ZnAl<sub>2</sub>GeN<sub>4</sub> (#6), keeping the ZnAl<sub>2</sub>SnN<sub>4</sub> lattice by r2SCAN (remark: without LO-TO splitting) -> highest phonon wavenumber at q = 0 (without LO–TO splitting) 750 cm-1
TaHfW<sub>3</sub> (#107) by PBEsol (remark: without LO-TO splitting) -> highest phonon wavenumber at q = 0 (without LO–TO splitting) 198 cm-1
BeZn3Te4 (R3m), +6.75% shear strain between [1-100] and [0001] by r2SCAN (remark: without LO-TO splitting) -> highest phonon wavenumber at q = 0 (without LO–TO splitting) 462 cm-1
BaZnF<sub>5</sub> (#15) by PBEsol (remark: without LO-TO splitting) -> highest phonon wavenumber at q = 0 (without LO–TO splitting) 533 cm-1